Within harmonic transition-state theory on r²SCAN+rVV10//rev-vdW-DF2, the reaction Ru(PhEt)(chd)* + O* → Ru(cyclo[C(CHCH3)CHCHCHCHCH])(chd)* + OH* on Ru(0001) precovered with 5.0 O per nm² (1.59 nm² cell, PhEt: ethylbenzene, chd: 1,3-cyclohexadiene) (remark: the same calculation in rev-vdW-DF2 missed its lab check on clean surfaces' barriers; may be too fast, as any rise to the separated fragments isn't counted) is found to have a log10 of the forward rate constant in s⁻¹ (200 °C, per site at unit coverages) of -2.0, a log10 of the forward rate constant in s⁻¹ (300 °C, per site at unit coverages) of 0.8 and a log10 of the forward rate constant in s⁻¹ (400 °C, per site at unit coverages) of 2.7.